crystal, symmetry, system, theory, result
wurtzite ZnO, -, uniaxial strain ∥ [0001]: -2%, PET-OMAD-S+D3(BJ) (machine-learned potential), "energy relative to the unstrained cell 2.055 meV/atom; uniaxial stress, positive in tension -2.656 GPa"
zinc-blende GaAs, -, applied [110]–[001] shear of +1.5%, GFN1-xTB (tight binding), energy relative to the unstrained cell 0.591 meV/atom; shear stress 0.535 GPa
Na3As-type Li3P, -, +2% isotropic strain within the (0001) plane, PET-OMat-S (machine-learned potential), "energy relative to the unstrained cell 4.139 meV/atom; mean in-plane stress, positive in tension 2.165 GPa"
ceria (CeO2), Fm-3m, -2% isotropic strain within the (001) plane, GGA-PBEsol, "energy relative to the unstrained cell 14.18 meV/atom; mean in-plane stress, positive in tension -8.446 GPa"
BN, Fmm2, -0.5% isotropic strain within the (010) plane, LDA, "energy relative to the unstrained cell 1.557 meV/atom; mean in-plane stress, positive in tension -5.753 GPa"
B2 PdCu, Pm-3m, +2.4% biaxial (001) strain at constant perpendicular cell length, MEAM (force field), "energy relative to the unstrained cell 14.42 meV/atom; mean in-plane stress, positive in tension 7.110 GPa"
zinc-blende CdTe, -, uniaxial strain ∥ [111]: -3%, PET-OMat-S+D3(BJ) (machine-learned potential), "energy relative to the unstrained cell 4.024 meV/atom; uniaxial stress, positive in tension -1.308 GPa"
B3 AlP, -, uniaxial strain ∥ [111]: -1%, GGA-PBEsol, "energy relative to the unstrained cell 0.957 meV/atom; uniaxial stress, positive in tension -1.448 GPa"